Calculated properties

crystal	space group	functional	computed band gap [eV]
W5Ru3	Pm	HSE06	0.00